DFT-r2SCAN run on Ca2Cu3PdGe2P2 [C2], +2.4% biaxial strain in the (001) plane finished: average volume per atom = 17.1 Å³/atom
DFT-r2SCAN run on MgAg2SiTeSe3 [Cc] finished: electronic density of states near the Fermi level (within about 0.4 eV) = 0.364 states/eV per atom, total energy minus that of the Cm configuration in which 67% of pairs are unlike = 150.0 meV/atom